Calculated properties

[HSE06+D3(BJ)] TaSn₂S₃Se₃ [#156]: DOS within ~0.2 eV of E_F = 0.185 states/eV per atom
[GGA-PBEsol] In₃As₂Sb [#164], uniaxially strained by +1.2% along [0001]: DOS within ~0.2 eV of E_F = 0.481 states/eV per atom, E_strain = 0.497 meV per atom, σ (uniaxial, tension positive) = 0.588 GPa
[BLYP] CeSn [I41/amd]: DOS within ~0.2 eV of E_F = 2.795 states/eV per atom, average Fermi velocity = 1.317 10⁵ m/s, spin polarisation near the Fermi level = 56.81 %, maximum atom-resolved spin moment = 0.576 Bohr magnetons
[GGA-PBEsol] V₃Al [#194]: DOS within ~0.2 eV of E_F = 1.545 states/eV per atom
[vdW-DF-C09] HfTi5C4 [P3m1]: DOS within ~0.2 eV of E_F = 0.317 states/eV per atom
[HSEsol] NiCu [Pm-3m]: DOS within ~0.2 eV of E_F = 0.496 states/eV per atom, spin polarisation near the Fermi level = -52.32 %, maximum atom-resolved spin moment = 0.723 Bohr magnetons
[GFN1-xTB (tight binding)] AgCuCl₆ [#148], at 1.5 GPa: DOS within ~0.2 eV of E_F = 0.582 states/eV per atom
[WC] GaGe [#216]: DOS within ~0.2 eV of E_F = 0.579 states/eV per atom, average Fermi velocity = 7.663 10⁵ m/s